Q: What does r2SCAN on HSE06 geometries give for the V_O–Ca_Zr center in monoclinic zirconium dioxide [P21/c, #14] (charge -1, spin 1/2, on the O site with 3 Zr at a mean 2.09 Å, about C1 symmetry, nucleus: Ca with 6 O at 2.19 to 2.36 Å, part of the defect, 4.06 Å from the atom with the most spin)?
A: The quadrupole coupling eQVzz/h of ⁴³Ca is -4.87 MHz and the net spin on the atom (in its Voronoi cell) is 0.106 electrons.

Q: What does LAK ΔSCF on r2SCAN geometries give for a Hf atom (bonded to 6 O at 2.04 to 2.47 Å and 1 H at 2.05 Å; bonded to the added H; 2.9 Å into the monoclinic HfO2(001) from the electrode's outer plane) at interstitial H (1.8 Å into the monoclinic HfO2(001) from the electrode's outer plane) in a stack of monoclinic HfO2(001) sandwiched between Ti3AlC(001) electrodes (remark: atoms' shifts narrowly missed their lab check; one small model of the interface; the stack's own moments are left out; without the defect, a final state screened by an electron from the metal, up to 1 eV under the poorly screened one; a final state screened by an electron from the metal, up to 1 eV under the poorly screened one; the frozen core made Hf's shifts 21% too large in test molecules)?
A: The core-level Hf 4f binding-energy shift (relative to the same atom without the defect) is -0.02 eV.

Task: estimate the TASK result for Cu interstitial near the amorphous HfO2/amorphous InGaZn4O7 interface (1.7 Å inward from interface 2 in amorphous InGaZn4O7, bonded to 4 O at q = +3 and to 3 O + 2 Zn at q = +1) (remark: one site in one model; shallow levels aren't counted; includes a wider rearrangement of the stack; the defect moves or rebonds away from this site; its depth differs with its charge).
Answer: stable charge with the Fermi level at the VBM of amorphous InGaZn4O7 3 e and stable charge with the Fermi level at the CBM of amorphous InGaZn4O7 1 e

Q: What does r2SCAN+rVV10 give for BCl3 adsorbate on Si–H-functionalized α-cristobalite SiO2(101) (Si–H: 4.9 nm⁻²) (associative (non-dissociative) adsorption at 0.61 nm⁻²)?
A: The deformation energy of the surface is 0.00 eV, the deformation energy of the adsorbate is 0.00 eV, the interaction energy of the deformed adsorbate and surface is -0.31 eV, the nonlocal dispersion term of the adsorption energy is -0.21 eV, the zero-point energy change on adsorption is 0.01 eV and the highest harmonic wavenumber of the adsorbate is 949 cm-1.

Task: estimate the LAK on r2SCAN geometries result for an O atom (bonded to 1 In, 1 Ga and 1 Zn; 3.14 Å from the defect) at interstitial H (charge +1; as a hydroxyl; nearest metals Ga at 2.5 Å, In at 2.7 Å, Zn at 2.7 Å, Zn at 2.7 Å and Zn at 2.9 Å) in amorphous In-Ga-Zn oxide (In:Ga:Zn = 1:1:2) (remark: such values missed their lab check; a learned potential made the glass).
Answer: quadrupole coupling C_Q of ¹⁷O 4.93 MHz

Task: estimate the HSE result for the V_O–La_Hf center in HZO [Pc, #7] (polar orthorhombic phase, Hf and Zr in alternate (001) planes, charge 0, spin 1/2, on the O site with 2 Hf and 1 Zr at a mean 2.11 Å, about C1 symmetry, nucleus: Zr with 7 O at 2.04 to 2.27 Å, 3.53 Å from the atom with the most spin) (remark: the isotropic part is numerically unsure by about 3 MHz; the isotropic part lacks core polarization).
Answer: principal ⁹¹Zr hyperfine value (smallest in size) -13.1 MHz, principal ⁹¹Zr hyperfine value (middle in size) -14.1 MHz and principal ⁹¹Zr hyperfine value (largest in size) -15.6 MHz

Task: estimate the PBE0-D3(BJ)/SMD//B3LYP-D4 result for the aqueous cleavage of the Si-C bond of SiF3-C6H5 (a cluster model of a low-k film, as made or after a plasma) by OH⁻ (3 additional explicit water molecules, 1 M etchant, associative mechanism) (remark: this method missed its lab check).
Answer: Gibbs energy barrier at 25 °C (largest rise from the reactants or any minimum reached first) 126.9 kJ/mol and log10 of the Eyring rate per bond in s⁻¹ (25 °C, 1 mol/L of etchant) -9.4

Task: estimate the RPBE on rescaled rev-vdW-DF2 geometries result for F out-diffusion at the Si/Ti-terminated Ti5Si3(0001) surface (2.1 F atoms/nm², from the most stable subsurface site within 2.15 Å of the surface to the most stable surface site) (remark: not checked against measurements; not fully relaxed).
Answer: overall barrier (without zero-point energy) 0.35 eV

Task: estimate the HSE result for a Pd_Cd center in hexagonal cadmium selenide.
Answer: highest stable charge 1 e and lowest stable charge -1 e

Task: estimate the r²SCAN result for Pb on C's site in Si2CN4 [Aea2] (remark: this charge state isn't settled).
Answer: Bader charge of the Pb atom (defect charge +2) 1.38 e

Q: What does PBEsol on r2SCAN geometries give for V migration by the vacancy mechanism in Ni2Al3 [P-3m1] (on Ni's site, paired with a vacancy of Ni) (remark: not checked against measurements; an upper bound; activation energies built on it missed their lab check)?
A: The migration barrier (within the (001) plane) is 2.48 eV, the upper bound on the migration barrier (in all three dimensions) is 3.35 eV and the top of the highest hop in which the guest moves (above the lowest guest-vacancy pair) is 1.87 eV.

Q: What does RPBE on rescaled r2SCAN geometries give for the bound F–vacancy pair, with the vacancy on the V site, in vanadium disilicide [P6222, #180] (V vacancy creation plus F insertion beside 3 Si, chemical potentials set by F2 gas and pure vanadium) (remark: not checked against measurements)?
A: The solution energy (without zero-point energy) is 2.16 eV and the solution energy (with zero-point energy from r2SCAN) is 2.18 eV.